We ran HSE on monoclinic Ag₂HgSnSe₂S₂ (C2) and found that its calculated band gap is 0.8 eV.